Calculated properties

According to AFQMC, BaSrSbI (R3m) has an energy of cohesion of 3.532 eV atom⁻¹.
According to PET-OMat-S (machine-learned potential), inverse Heusler CoFe2Si (F-43m) (+1.5% (001) biaxial strain) (remark: without LO-TO splitting) has a maximum zone-center phonon frequency (no LO-TO splitting) of 315 1/cm.
According to DFT (PBEsol), rhombohedral Bi2PdCaO6 (R3) (lattice parameters set to SrPdBi2O6 values) (remark: without LO-TO splitting) has a maximum zone-center phonon frequency (no LO-TO splitting) of 588 1/cm.
According to PET-OMAD-S (machine-learned potential), tetragonal GaMg2AgO4 (I-42m) (strained +2.25% in shear between [001] and [100]) has a minimum optical phonon frequency ω_min at the Γ point (imaginary modes negative) of 80.64 1/cm.
At the DFT (PBEsol) level, orthorhombic ordered Ta0.75Nb0.25N (Pmm2) shows a formation energy of -1.34 eV atom⁻¹.
At the HSE06 hybrid DFT level, orthorhombic Cs3FrBr4 (Cmmm) shows a V/N of 50.4 Å³ per atom.
At the r2SCAN meta-GGA level, orthorhombic Sn2Ge5C (Cmm2) (+0.8% (100) biaxial strain) shows an a of 7.866 angstrom, a b lattice parameter of 8.063 angstrom, a c of 5.713 angstrom, a mass density of 5.614 g cm⁻³, an average nearest-neighbor distance of 2.305 angstrom and a shortest bond length from Ge to its first coordination sphere of 2.135 angstrom.
According to r2SCAN meta-GGA, trigonal Al3Hg3S3I2Br (P31m) has a formation energy of -0.80 eV atom⁻¹.
According to r²SCAN+rVV10, trigonal Sn2ZrSSe5 (P3m1) has a formation energy of -0.84 eV atom⁻¹.
According to MACE-MPA-0 (machine-learned potential), tetragonal PtPd3Si2 (I-42d) has a V/N of 15.7 Å³ per atom.
According to vdW-DF3-opt2, NiCu2Si (I4/mmm) has a V/N of 11.3 Å³ per atom.
According to PET-OMAD-S (machine-learned potential), trigonal AlInScN3 (P-3m1) has a compression modulus of 201 GPa.